{"compound": "(100)-oriented Pd4PtNb surface", "space_group": "Cmmm", "system": "3.9 Å film", "method": "rev-vdW-DF2", "work function φ [eV]": 5.1}
{"compound": "Ga5NiIr6", "system": "thin (001)-oriented layer, about 13 Å thick ({110} on the underlying cubic axes), with In for the outermost Ga", "method": "r2SCAN meta-GGA", "remark": "doubtful", "work function φ [eV]": 4.7}